First-principles data

Q: What does vdW-DF give for NiAl3 (Pmmm) (+0.8% biaxial strain in the (001) plane)?
A: The lowest optical-branch frequency at the BZ center (negative for an imaginary mode) is 124.7 cm^-1.